First-principles data

Pd2SrAs2 [I4/mmm, #139] | r2SCAN | T_c using a Morel–Anderson pseudopotential μ* of 0.10: 2.1 K | T_c using a Morel–Anderson pseudopotential μ* of 0.16: 0.97 K
In2Yb [P6_3/mmc, #194] | r2SCAN | T_c using a Morel–Anderson pseudopotential μ* of 0.10: 0.00 K | T_c using a Morel–Anderson pseudopotential μ* of 0.16: 0.00 K
rock-salt ZrN [Fm-3m] | r2SCAN | T_c using a Morel–Anderson pseudopotential μ* of 0.10: 17 K | T_c using a Morel–Anderson pseudopotential μ* of 0.16: 10 K
Sn2Sr2AsP [P4mm, #99] | PBEsol with spin–orbit coupling | T_c using a Morel–Anderson pseudopotential μ* of 0.10: 0.99 K | T_c using a Morel–Anderson pseudopotential μ* of 0.16: 0.28 K